First-principles data

PbSnCl4 in R-3m, -3.6% biaxial strain in the (11-20) plane
functional: MACE-MPA-0 (machine-learned potential)
energy relative to the unstrained cell: 12.13 meV/atom
mean in-plane stress, positive in tension: -2.062 GPa